Computed values

DFT (r2SCAN) predicts that rhombohedral SrSnCSe (No. 160) (under an applied pressure of 2 GPa) has a unit-cell edge length a of 4.112 Å, a lattice constant c of 22.45 Å, a crystal density of 4.504 g/cm³, an average nearest-neighbor distance ⟨d_NN⟩ of 2.318 Å and a mean distance between the strontium site and the 3 closest atoms of 2.537 Å.
DFT (PBE) predicts that trigonal Hg3SSeTe (No. 156) has a theoretical energy gap of 0.0 eV.
optB86b-vdW predicts that Ni (Fm-3m) has a C12 of 172.1 GPa, a C44 of 134.8 GPa and a largest atomic spin magnetic moment of 0.614 Bohr magnetons. Measurements on it find a C12 of 147 GPa (fcc, single crystal), a C44 of 122 GPa (single crystal, 298 K, zero magnetic field) and an ordered moment of 0.6 μB (fcc, for Ni, 0 K, neutron diffraction).
DFT (PBEsol) gives tetragonal Ba2RuSnO6 (No. 123) a unit-cell edge length a of 4.012 Å, a lattice constant c of 8.235 Å, a crystal density of 7.398 g/cm³, an average nearest-neighbor distance ⟨d_NN⟩ of 2.174 Å, a minimum first-shell coordination distance d_min of Sn of 2.006 Å and a distance from Sn to its farthest first-shell neighbor of 2.095 Å.
PET-OMat-S (machine-learned potential) predicts that rhombohedral Sb2FeGaO6 (No. 146) has a lowest zone-center optical phonon frequency (negative if imaginary) of 45.65 1/cm.
PBE0@PBE gives monoclinic In4Ga3AlN8 (No. 6) (+1.5% [001]/[010] shear strain) a theoretical smallest valence-to-conduction band gap at the same k-point of 2.038 eV.
DFT (r2SCAN) gives cubic trisodium yttrium hexafluoride (No. 225) a formation energy per atom of -3.4 eV per atom.
DFT (PBEsol) gives orthorhombic RuWO5 (No. 38) a volume of 13 A^3/atom.